Simulation summary

* SiCl3 in C2/m, monoclinic, +6.75% shear strain between [010] and [100]: r2SCAN+D3(BJ) E(ε) − E(0) 2.592 meV atom⁻¹, shearing stress (τ) 0.434 GPa
* Li5Cl4Br in Immm, orthorhombic, +2.4% biaxial strain in the (010) plane: CHGNet 0.3.0+D3(BJ) (machine-learned potential) E(ε) − E(0) 3.361 meV atom⁻¹, mean in-plane stress σ_∥ (positive = tensile) 1.338 GPa
* Pb2ZrTiO6 in I4/m, tetragonal, +1.2% biaxial strain in the (001) plane: DFT (PBEsol) E(ε) − E(0) 3.194 meV atom⁻¹, mean in-plane stress σ_∥ (positive = tensile) 3.335 GPa
* Ga2AlAs3 in Imm2, +1.6% uniaxial strain along [010]: PBEsol+D3(BJ) E(ε) − E(0) 1.938 meV atom⁻¹, axial stress under uniaxial loading (tensile positive) 1.731 GPa